Computed values

## thermal ALD of MoSi2 on Mo/Si-terminated tetragonal MoSi2(110) from Mo(N(CH3)2)4, then SiH3CH3, doses: 10 Pa for 2 s then 100 Pa for 10 s, with 5 s purges
a mean-field microkinetic model on r2SCAN+rVV10//rev-vdW-DF2 (worse than guessing on published processes) results
remark: this model missed its lab check; growth from the precursor alone may be false; the model has no sink for the precursor's carbon, so any that stays limits growth; saturation is unsure, as dense layers rebuild the surface; no growth of MoSi2, with solid C favoured; that may be false, as this functional puts deposition too far uphill; the precursor alone deposits more if its residues can form a compound
net Mo growth per cycle (300 °C): 0.00 atoms/nm²
net Si growth per cycle (300 °C): 0.00 atoms/nm²
net Mo growth per cycle (400 °C): 0.00 atoms/nm²
net Si growth per cycle (400 °C): 0.00 atoms/nm²

## bare (110)-oriented Mo, band of the symmetric Mo-C stretch of CH bonded to two C and three Mo (mixed with the Mo-C stretch of C bonded to three C and Mo; one mode per cell) at the reacting site after the step Pt(MeCp)Me3 → Pt(MeCp)Me2* + Me*, computational cell 1.1 nm² in area
rev-vdW-DF2 results
remark: other bonds also changed, which the equation doesn't show; the product may have lower forms
mean length of the stretching bonds: 2.403 Å

## aqueous conversion of [Zn(C4H13N3)(H2O)3]²⁺ (octahedral, singlet, ligand bound by 3 amine N) to [Zn(C4H13N3)(H2O)]²⁺ (tetrahedral, singlet, ligand bound by 3 amine N), balanced by liquid water; ligand, in any protonation state: diethylenetriamine
PBE0-D3(BJ)/SMD//B3LYP-D4 with no outer waters results
remark: not checked against measurements
standard Gibbs energy change at 25 °C: -1.4 kJ/mol

## amorphous InGaZnO4 (cooled at 270 K/ps), Ga atom (bonded to 4 O; 2.97 Å from the defect) at interstitial H (charge +1; as a hydroxyl; nearest metals Zn at 2.3 Å, Zn at 2.5 Å, Ga at 2.7 Å, Ga at 3.0 Å and In at 3.0 Å)
r2SCAN meta-GGA results
remark: not checked against measurements; a learned potential made the glass; without the cell's charged background, about 0.2 eV higher per unit of positive charge; with the core hole its sign may differ
initial-state Ga 1s binding-energy shift (relative to its element's mean in the defect-free film): 0.02 eV
initial-state Ga 1s binding-energy shift (relative to the same atom without the defect): 0.16 eV

## F-covered monoclinic ZrO2(-111), 18.0 F atoms/nm², top Zr atom (originally bonded to 6 F; already out on the surface, 6.4 Å from its lattice site) carrying 1 THF, rebuilt surface, 1.33 nm² simulation cell
r2SCAN+rVV10 results
remark: includes a rearrangement of the surface; the surface has many rebuilt forms, and lower ones may exist; the surface is metastable, as it has a lower form
Bader charge of the Zr atom: 2.83 e
total Bader charge of the ligands: 0.15 e
outward displacement of the Zr atom: -0.39 Å
length of the Zr atom's shortest bond to the surface: 2.08 Å
number of the Zr atom's remaining bonds to the surface: 3

## reconstructed (001) facet of bare monoclinic HfO2, one impact of a neutral 25 eV Ar atom, impinging normally, impact parameters 1.65 Å (O, 0.1 Å below the top) and 1.17 Å (O, 1.7 Å below the top), slab 0 K
r2SCAN molecular dynamics results
remark: not checked against measurements; the total energy wasn't well conserved; one trajectory, not a mean
kinetic energy of the reflected Ar: 2.32 eV
share of its energy that the reflected Ar keeps: 9.3 %

## Al2O3 with an amorphous structure, one triplet O2 molecule, most favorable site in one cell, center to nearest glass atom 2.23 Å before insertion, shortest contact after insertion 2.41 Å for O–O
r2SCAN on r2SCAN+rVV10 geometries results
remark: not checked against measurements; a learned potential made the glass; the search can miss sites where the gas takes an electron or reacts
solution energy (from the free gas, negative if bound): 0.84 eV

## bare rutile TiO2(110), Ti atom (in Cl3Ti; bonded to 3 Cl, and to 3 O of the surface) of the adsorbed product of the step TiCl4 → TiCl3* + Cl*, coverage 0.87 per nm²
r2SCAN on r2SCAN+rVV10 geometries results
remark: the product may have lower forms
Bader charge of Ti (ground state): 2.16 e
Bader charge of Ti (with the core hole, counting its charge): 1.92 e
adsorbate's gain of Bader electrons with the core hole (which overstates the charge transfer): 0.65

## amorphous In-Ga-Zn-O (In:Ga:Zn = 1:4:1), O atom (neighbours Ga at 1.85 Å (which has 4 O), Ga at 1.87 Å (4 O), Ga at 1.91 Å (5 O); 2.41 Å from the defect) at an O vacancy (charge +2; the missing O was bonded to 1 In and 3 Ga; nearest metals Ga at 2.1 Å, Ga at 2.2 Å, Ga at 2.3 Å, In at 2.5 Å and Ga at 3.1 Å), spectral broadening 1 eV, measured ZnO peak used as the energy calibration standard
r2SCAN with half a core hole results
remark: such values missed their lab check; a learned potential made the glass; includes a lasting rearrangement of the glass
onset of the O K-edge absorption (where the cross-section reaches 0.25 Mb): 533.10 eV
centroid of the O K-edge absorption (over 528 to 548 eV): 539.44 eV
peak energy of the O K-edge absorption (1st of 2 peaks): 535.7 eV
peak energy of the O K-edge absorption (2nd of 2 peaks): 537.8 eV

## wurtzite GaN (space group P63mc, #186), B–Be complex (B_Ga–Be_Ga), N↑ − N↓ equivalent to 1 μB at q = 0 and 0 μB at q = -1
HISS results
remark: the pair isn't bound at some charges; such values missed their lab check
vertical emission energy if radiative (electron capture at charge 0): 1.55 eV
vertical photoionization energy (hole release from charge 0): 2.51 eV

## silicon (space group Fd-3m) substitutionally doped with sulfur to 3.9×10²⁰ atoms/cm³ (0.781 atomic percent), periodic neutral impurities, r2SCAN lattice of the undoped host, spin-orbit coupling neglected
r2SCAN meta-GGA results
remark: not checked against measurements; its carriers are neither clearly free nor bound
calculated mean energy of the impurity band in the gap (above the valence band edge): 0.70 eV
calculated bottom of the impurity band in the gap (above the valence band edge): 0.38 eV
calculated top of the impurity band in the gap (above the valence band edge): 0.82 eV
filling of the impurity band in the gap: 94 %
share on S of the impurity band in the gap: 13 %
share on S's neighbors of the impurity band in the gap: 33 %

## C_Si–H complex near the interface between SiO2 and the polar faces of 4H-SiC, interface 2 (SiO2 on the carbon face, (000-1), of 4H-SiC), 3.8 Å into the 4H-SiC
HISS results
remark: one site in one model; the passivant doesn't stay bonded at the defect; not checked against measurements
binding energy (positive if bound) relative to a free H atom (charge 0 before and after): 2.02 eV
binding energy (positive if bound) relative to a free H atom (Fermi level at the VBM of 4H-SiC): 3.64 eV
binding energy (positive if bound) relative to a free H atom (Fermi level at mid-gap of 4H-SiC): 2.02 eV

## silicon monovacancy near the interface of Al2O3 with the (001) face of silicon, 0.4 Å into the Si from interface 2, the lower (001) face of Si against Al2O3, at a site bonded to 2 O + 2 Si
HSE06 hybrid DFT results
remark: one site in one model; the carrier is trapped on other atoms nearby; its rebonding leaves an atom further out short of a bond
net spin moment (charge state +1): 1 μB
shortest distance across the vacancy, O-Si (charge state +1): 1.76 Å
largest Hirshfeld spin of one atom, on Si (charge state +1): 0.55 μB

## TaC (space group Fm-3m, #225), interstitial S (S_i), S on the C site with the host atom pushed off it, p(H2S) = p(H2) = 1 bar, assuming no compound formation
RPBE on rescaled r2SCAN geometries results
remark: not checked against measurements; the small cell strains the interstitial, raising its energy
log10 of the solubility in S atoms per host atom (100 °C): -100.8
log10 of the solubility in S atoms per host atom (400 °C): -56.8
log10 of the solubility in S atoms per host atom (800 °C): -36.3

## the first transition state in the aqueous cleavage of the Si-O bond of Si(OH)3-OSO2OH (a cluster model of SiO2 in sulfuric acid) by HO2⁻ (keeping its O-O bond), 3 further explicit waters, etchant at 1 mol/L, associative path; at this point: Si-O forms
ωB97M-V/SMD//B3LYP-D4 results
Si-O Wiberg bond order (bond to the leaving group): 0.58
intrinsic atomic orbital charge on the central Si: 1.89 e
intrinsic atomic orbital charge on the leaving O: -0.96 e
Si-O Wiberg bond order (forming bond): 0.22

## Si2N2O (space group Cmc21), Ge on Si's site, net spin 1 μB at charge -1 and 0 μB at charge -2
r2SCAN meta-GGA results
remark: one charge is never the lowest (negative U); it has rearranged away from the named sites; the same atoms are lower as another defect; this method missed its lab check
transition level above valence band (-1/-2): 4.27 eV
transition level below conduction band (-1/-2): 1.35 eV

## amorphous oxide of In and Ga in the atomic ratio 2:1, Ga atom (bonded to 4 O at 1.85 to 1.91 Å), quenched, defect-free, sample ID 5
LAK on r2SCAN geometries results
remark: such values missed their lab check; a learned potential made the glass
quadrupole coupling C_Q of ⁷¹Ga: -16.6 MHz

## hafnon (HfSiO4), vanadium dopant on a Si site
r2SCAN with HSE06 band edges results
remark: this method missed its lab check on levels
zero phonon line (electron capture at charge +1): 3.72 eV
relaxation energy (electron capture at charge +1): 1.11 eV
mean phonon energy (electron capture at charge +1): 91 meV
lower bound on the Huang Rhys factor (electron capture at charge +1): 12.2
classical barrier to nonradiative capture (electron capture at charge +1): 1.53 eV
emission width at 300 K (electron capture at charge +1): 0.77 eV

## monoclinic ZrO2 (space group P21/c), Al on Zr's site next to a vacancy of O, charge 0, spin 1/2, on the O site with 3 Zr at a mean 2.09 Å, about C1 symmetry, nucleus: Zr with 6 O at 2.04 to 2.29 Å, 3.45 Å from the atom with the most spin
r2SCAN on HSE06 geometries results
net spin on the atom (in its Voronoi cell): 0.253 electrons

## MgO (space group Fm-3m, #225), Ga–vacancy complex (Ga_Mg–V_O), charge +1, atom: O with 5 Mg at 2.09 to 2.12 Å and 1 Ga at 2.13 Å, 2.1 Å from the defect
PBEsol ΔSCF on r2SCAN geometries results
remark: such values missed their lab check
core-level O 1s binding-energy shift (relative to the perfect crystal): 0.31 eV

## amorphous In-Ga-Zn-O (In:Ga:Zn = 5:1:6), O atom (bonded to 2 In and 1 Ga; 1.80 Å from the defect) at interstitial H (charge +1; as a hydroxyl; nearest metals Ga at 2.4 Å, In at 2.6 Å, Zn at 2.9 Å, In at 3.1 Å and In at 3.2 Å)
r2SCAN meta-GGA results
remark: such values missed their lab check; a learned potential made the glass
quadrupole coupling C_Q of ¹⁷O: 4.03 MHz
field-gradient asymmetry η: 0.84

## CoSi (space group P213, #198), randomly placed interstitial O atoms, defect-to-lattice-site ratio 12.0:100, initial spin moments aligned parallel
GGA-PBEsol results
remark: a cell changed shape, which a film might not allow; not fully relaxed
mean size of an atom's magnetic moment: 0.02 μB
largest size of an atom's magnetic moment: 0.63 μB

## amorphous SiO2 with 4.1 OH per nm², band of the wag of CH2 bonded to C and N (2 modes per cell) at the reacting site after the step O-H* + SiMe3(NC4H8) → O-SiMe2(NC4H8)* + CH4, 1.5 nm² cell
r2SCAN+rVV10 results
remark: such values missed their lab check in r2SCAN+rVV10; one small patch, and a learned potential made the glass; the product may have lower forms
harmonic wavenumber of the band's lowest mode: 1344 cm-1
harmonic wavenumber of the band's highest mode: 1366 cm-1

## reaction Si2H6* → 2 SiH3* on Si-terminated tetragonal WSi2(112) precovered with 9.6 CO per nm², slab area 1.24 × 10⁻¹⁴ cm² per cell
optB88-vdW//rev-vdW-DF2 results
remark: the same calculation in rev-vdW-DF2 missed its lab check on clean surfaces' barriers; the surface itself rearranges; the layer rearranges into a lower form than its reference; an adsorbed state may be short-lived; the layer has a lower arrangement that the search missed; the saddle has no imaginary mode on a rigid slab; counts from the reactant's rearranged layer; the top may be too high, as its layer is in a higher form than the reactant's; the search may have missed a lower arrangement of the layer; may include a further rebuilding of the surface; the layer is metastable; DFT didn't follow the whole path
activation barrier from the adsorbed reactant: 1.58 eV